First-principles data

Task: estimate the HSE06 result for oxygen vacancy with incorporated nitrogen near the interface between amorphous HfO<sub>2</sub> and the amorphous InGaZn<sub>4</sub>O<sub>7</sub> beneath it (z = 0.9 Å into amorphous InGaZn<sub>4</sub>O<sub>7</sub>, with z = 0 at interface 2) (remark: one site in one model; the glass itself may hold the carrier; includes a wider rearrangement of the stack; this method missed its lab check).
Answer: Fermi level above the amorphous InGaZn<sub>4</sub>O<sub>7</sub> VBM at which charge states +4 and -1 have equal formation energy 2.16 eV

Task: estimate the TASK result for an O vacancy near the interface of amorphous Al2O3 on amorphous InGaZn4O7 (1.4 Å into the amorphous InGaZn4O7 from interface 2, at a site bonded to 2 In + 2 Zn) (remark: one site in one model; the glass itself may hold the carrier; not converged with the cell's size; a lower structure may be missing; the same calculation in HSE06 missed its lab check).
Answer: Fermi level above the amorphous InGaZn<sub>4</sub>O<sub>7</sub> VBM at which charge states +2 and 0 have equal formation energy 1.30 eV